Computed values

Calculations on hexagonal Mo3CrN4 (space group #187) (biaxial ε∥ = -0.8%, (0001) plane) with DFT-PBEsol yield a density of states within about 0.2 eV of the Fermi level of 0.502 states/eV per atom, an energy relative to the unstrained cell of 2.700 meV/atom and a mean in-plane stress, positive in tension of -6.193 GPa.

Calculations on tetragonal Fe5Pd4Pt (space group #123) (with the lattice vectors of Fe5Co4Pt) with DFT-PBEsol yield a mean distance to the nearest neighbour of 2.462 Å and a mean distance from the Pd site to its first shell of neighbours of 2.541 Å.